DFT results

CaEuCN2Cl2 [#8]
functional: DFT-r2SCAN
mean atoms-in-molecules (AIM) basin volume for Ca: 13.3 Å^3
mean atoms-in-molecules (AIM) basin volume for Eu: 19.6 Å^3
mean atoms-in-molecules (AIM) basin volume for C: 6.2 Å^3
mean atoms-in-molecules (AIM) basin volume for N: 17.4 Å^3
mean atoms-in-molecules (AIM) basin volume for Cl: 30.7 Å^3

CdRh2Gd2 [#71]
functional: DFT-r2SCAN
volume magnetization μ0M: 1.60 T
spin polarization of the density of states at the Fermi level: 8 %